Simulation summary

TaNbN2 (P-6m2) by PBEsol => resistivity at 300 K of a square wire 8 nm wide, with spin-orbit coupling 58.2 μΩ cm
Nd2NiPdO5 (P4_1) by r2SCAN (remark: 4f moments left out) => magnetic moment 0.00 μB/atom